First-principles data

compound  space group  case  method  energy of formation [eV]
Cu3InTe4  I-42m  neutral Cu vacancy, Cu-rich  r²SCAN+rVV10  0.87
neodymium nickel silicide NdNiSi2  Cmcm  neutral V_Ni, in the nickel-rich limit  r²SCAN  2.17